Simulation summary

the gas-phase reaction [Zn(NMe2)2]2 → 2 Zn(NMe2)2 was studied in a collision-limit estimate on PBE0-D3(BJ) (remark: not checked against measurements), where its log10 of an upper bound on the high-pressure rate constant in s⁻¹ (200 °C) equals 2.4, its log10 of an upper bound on the high-pressure rate constant in s⁻¹ (300 °C) equals 5.3 and its log10 of an upper bound on the high-pressure rate constant in s⁻¹ (400 °C) equals 7.2.
Within a collision-limit estimate on ωB97M(2)//PBE0-D3(BJ), the gas-phase reaction Fe(CO)4(NH3) → Fe(CO)4 + NH3 (remark: not checked against measurements; far from the other functionals; a ground state's spin is unsure) is found to have a log10 of an upper bound on the high-pressure rate constant in s⁻¹ (200 °C) of -0.6, a log10 of an upper bound on the high-pressure rate constant in s⁻¹ (300 °C) of 2.8 and a log10 of an upper bound on the high-pressure rate constant in s⁻¹ (400 °C) of 5.2.
Within r2SCAN+rVV10, an O atom (in C9H9O3Ru; bonded to C; one of 3 alike) of the adsorbed product of the step Ru(dmbd)(CO)3 → C9H9O3Ru* + H* (Ru(dmbd)(CO)3 dissociates at a C-H bond of one of the diene's methyls; dmbd = 2,3-dimethylbutadiene) on clean (0001) surface of ruthenium (coverage 0.99 per nm²) (remark: the product may have lower forms) is found to have a bond length O-C of 1.14 Å and a height above the adsorbate-free surface's top heavy atom of 6.2 Å.
Within r2SCAN+rVV10, a C atom (bonded to 2 H, N and C; C-N 1.46 Å, C-C 1.54 Å) of gaseous bis(1-dimethylamino-2-methyl-2-propoxo)germanium (Ge(dmamp)2) (isolated molecule) is found to have a shortest bond length C-H of 1.09 Å and a longest bond length C-H of 1.10 Å.
Within ωB97M-V//ωB97X-D3(BJ), the gas-phase ion-pair formation e⁻ + BH2(CO) → BH2⁻ + CO⁺ + e⁻ (remark: not checked against measurements; unsure, as CCSD(T) disagrees; a ground state's spin is unsure) is found to have a thermochemical threshold energy at 0 K of 16.22 eV.
the gas-phase dissociative ionization e⁻ + GaCl2(OSiH3) → GaCl2⁺ + SiH3O + 2 e⁻ was studied in B2GP-PLYP-D3(BJ)//ωB97X-D3(BJ) (remark: not checked against measurements), where its thermochemical threshold energy at 0 K equals 12.62 eV.
a single F atom adsorbed on free-standing pentagonal PdS<sub>2</sub> monolayer was studied in r2SCAN+rVV10 (remark: not checked against measurements), where its binding energy of the free neutral atom to the sheet (positive if bound) equals 1.97 eV.
An O atom (bonded to 1 In and 2 Ga; 3.23 Å from the defect) at an O vacancy holding two H (charge +2; as one H on metal and a hydroxyl; the missing O was bonded to 2 Ga and 1 Zn; nearest metals Ga at 1.7 Å, Zn at 1.9 Å, Ga at 2.5 Å, Ga at 3.1 Å and In at 3.5 Å) in amorphous In-Ga-Zn-O (In:Ga:Zn = 1:3:2) was studied in r²SCAN (remark: such values missed their lab check; a learned potential made the glass), where its quadrupole coupling C_Q of ¹⁷O equals 4.66 MHz and its field-gradient asymmetry η equals 0.24.
Within PW6B95-D3(BJ)//ωB97X-D3(BJ), the product-side complex along the gas-phase abstraction path from WCl<sub>5</sub> + SiH<sub>3</sub> to WCl<sub>4</sub> + SiH<sub>3</sub>Cl (triplet) (remark: not checked against measurements; strong spin-orbit coupling is left out) is found to have an enthalpy at 298 K relative to the separated reactants of -219.8 kJ/mol.
Within rev-vdW-DF2//r2SCAN+rVV10, the reaction MoOF4 → MoOF3* + F* on hydroxylated m-ZrO<sub>2</sub>(-111) surface (4.5 bridging OH/nm²) (1.33 nm² cell) (remark: not checked against measurements) is found to have a reaction energy (from the separated reactants to the adsorbed products) of -1.43 eV.
Sb substituting for Si at the Σ9 (221)[1-10] symmetric tilt grain boundary in fluorite CoSi2 (one solute atom per 1.27 nm²) was studied in r²SCAN (remark: not checked against measurements), where its Rice-Wang change in the work of separation per solute atom (negative if embrittling) (solute at its most stable site on either fracture surface) equals -1.69 eV, its change in the work of separation per area (solute at its most stable site on either fracture surface) equals -0.21 J/m² and its free-surface segregation energy from a substitutional site in bulk CoSi2 (negative if bound) (solute at its most stable site on either fracture surface) equals -2.31 eV.
Interstitial Cu in GeAsSe [Pnna, #52] was studied in HSE (remark: not converged with the cell's size; a lower state may be missing; less sure for a partly filled d or f shell; this method missed its lab check), where its transition level above valence band (+1/-1) equals 2.03 eV and its transition level below conduction band (+1/-1) equals 0.28 eV.
A Cl atom (bonded to Ga) of gaseous chlorodimethylgallium (GaMe2Cl) (isolated molecule) was studied in HSE06 ΔSCF on r2SCAN+rVV10 geometries (remark: its lab check passed, but lacked some of these elements), where its core-level Cl 2p3/2 binding energy (from the vacuum level, calibrated to one measured line) equals 204.82 eV and its core-level Cl 2p3/2 binding-energy shift (relative to Cl bonded to H in gaseous HCl) equals -2.57 eV.
Within r2SCAN+rVV10, dicarbonyl(methylcyclopentadienyl)(nitrosyl)molybdenum adsorbed on a full inhibitor layer of bis(dimethylamino)dimethylsilane (bound by SiMe2(NMe2)2 → SiC6H17N2* + ½ H2; 2.0 per nm²), less one molecule per cell, on bare molybdenum(110) (1.54 nm² cell) (remark: not checked against measurements; the adsorbed molecule has taken so much charge that it has all but reacted) is found to have a molecular adsorption energy (negative if bound) of -6.69 eV.
gaseous Ge(OH)4 (name: tetrahydroxygermane) was studied in ωB97M-V//ωB97X-D3(BJ), where its O 2p share of the extra electron's orbital in the relaxed anion equals 34 %, its Ge 4s share of the extra electron's orbital in the relaxed anion equals 28 %, its Ge 4p share of the extra electron's orbital in the relaxed anion equals 23 %, its H 1s share of the extra electron's orbital in the relaxed anion equals 4 %, its share of the extra electron's orbital in the relaxed anion that lies outside the free atoms' occupied shells equals 8 % and its root-mean-square radius of the extra electron's orbital in the relaxed anion equals 1.9 Å.
gaseous Te(NH2)(NEtMe) (name: amido(ethylmethylamido)tellurium) was studied in B2GP-PLYP-D3(BJ)//ωB97X-D3(BJ) (remark: not checked against measurements), where its vertical ionization energy equals 7.91 eV, its adiabatic electron affinity equals 0.33 eV and its anion vertical detachment energy equals 1.50 eV.
A Ru atom (bonded to H and 10 C) of intact adsorbed RuCp2 on (111) surface of iridium with 25% of its fcc hollows occupied by oxygen in a 2×2 superstructure (coverage 0.98 per nm²) was studied in PBEsol ΔSCF on r2SCAN+rVV10 geometries (remark: not checked against measurements; partly dissociated, with a bond stretched by over 18%; less sure for a transition metal in a compound), where its core-level Ru 3d5/2 binding-energy shift (relative to Ru bonded to 10 C in gaseous RuCp2, after adding the adsorbate-free surface's work function) equals 0.69 eV.
Within r2SCAN ΔSCF on r2SCAN+rVV10 geometries, a Cl atom (bonded to Ti of the surface) of reacted SiMe3Cl (split into C3H9Si (on O) and Cl (on Ti)) on pristine anatase TiO<sub>2</sub>(101) (coverage 0.86 per nm²) (remark: its lab check passed, but had no case like this; other products may be lower) is found to have a core-level Cl 2p3/2 binding energy (from the vacuum level of the adsorbate-free surface, calibrated to one measured line) of 203.17 eV.
P on Si's site next to a vacancy of Si in 4H-SiC [P63mc] (4H polytype, charge 0, spin 3/2, on the hexagonal site of Si and the quasi-cubic site of Si, about Cs symmetry) was studied in PBEsol on HSE06 geometries (remark: such values missed their lab check; not corrected for spin contamination; values under 150 MHz may be the supercell's), where its zero-field splitting D (spin-spin part only) equals 342 MHz and its size of the zero-field splitting E (spin-spin part only) equals 1 MHz.
polar orthorhombic (Pca21) Hf0.5Zr0.5O2 with Al on 6.25% of the cation sites and compensating vacancies on 1.56% of the O sites ((001) film at +1% biaxial strain, one quasi-random Hf15Zr15Al2O63 cell, single domain, axis 1 the long one and 3 along the polarization as counted from fluorite) was studied in r²SCAN (remark: not checked against measurements), where its elastic constant C44 equals 72 GPa, its elastic constant C55 equals 44 GPa and its elastic constant C66 equals 85 GPa.
The reaction Hf(Me2amd)* + 3 F* → Hf vacancy + HfF3(Me2amd)(g) (Me2amd = N,N'-dimethylacetamidinate) at a top Hf atom (originally bonded to 6 F) on HfF4(100) (1.52 nm² cell) was studied in ωB97M-V//r2SCAN+rVV10 (remark: not checked against measurements), where its desorption energy of the etch product equals 4.40 eV.
Within optB88-vdW//rev-vdW-DF2, the reaction ZrI4* → ZrI3* + I* on Si-terminated ZrSi2(021) (axes c < a < b) (remark: the same calculation in rev-vdW-DF2 missed its lab check) is found to have an activation barrier from the adsorbed reactant of 0.10 eV and an energy of the transition state relative to the gas-phase reactant of -2.16 eV.
O on Sb's site in AlSb [F-43m] (charge -1, O relaxed off the site) was studied in r²SCAN, where its displacement of O from the lattice site equals 0.86 Å.
The 96 O atoms in InGaZnO<sub>4</sub> (amorphous, quench rate = 270 K/ps) (defect-free, quenched sample 6) was studied in HSE06 on r2SCAN geometries (remark: such values missed their lab check; a learned potential made the glass), where its mean size of the quadrupole coupling C_Q of ¹⁷O (over all) equals 3.95 MHz, its mean size of the quadrupole coupling C_Q of ¹⁷O (over the 48 bonded to 3 metals) equals 4.96 MHz and its mean size of the quadrupole coupling C_Q of ¹⁷O (over the 47 bonded to 4 metals) equals 2.90 MHz.